DFT results

RPBE//rev-vdW-DF2 run on decomposition of surface-bound CH3CH2I to surface-bound CH2CH2I and H on Ru(0001) with 4.9 coadsorbed C2H5 per nm², 1.02 nm² of surface per periodic cell (remark: the layer has a lower arrangement that the search missed; the barrier may be too high, as the path starts above the reactants' lowest state; the search may have missed a lower arrangement of the layer; the clean surface's value is doubtful) finished: transition-state destabilization relative to the clean surface, both energies referenced to the gas (positive = less stable) = 2.29 eV
optB88-vdW//rev-vdW-DF2 run on SiHCl3* → SiCl3* + H* on Co/Si-terminated CoSi(100) with 1.9 Cp/nm² preadsorbed, 1.56 nm² of surface per periodic cell (remark: the same calculation in rev-vdW-DF2 missed its lab check on clean surfaces' barriers; it binds differently on the clean surface; the clean surface's cell may differ in width; the clean surface's value is doubtful) finished: transition-state destabilization relative to the clean surface, both energies referenced to the gas (positive = less stable) = 0.80 eV
r²SCAN+rVV10//rev-vdW-DF2 run on the reaction CH3OH* → CH3O* + H* on Rh(111) precovered with 1.9 (EtCp) per nm², 1.57 nm² cell (remark: the same calculation in rev-vdW-DF2 missed its lab check on clean surfaces' barriers; the slab's lower magnetic state isn't used; it binds differently on the clean surface; the clean surface's cell may differ in width) finished: transition-state destabilization relative to the clean surface, both energies referenced to the gas (positive = less stable) = 0.00 eV
RPBE//rev-vdW-DF2 run on the reaction Ti(CH3)Cl3* → Ti(CH2)Cl3* + H* on Si-terminated C54-TiSi2(111) precovered with 5.9 I per nm², 1.36 nm² cell (remark: the layer has a lower arrangement that the search missed; the surface itself rearranges; it binds differently on the clean surface) finished: transition-state destabilization relative to the clean surface, both energies referenced to the gas (positive = less stable) = 1.82 eV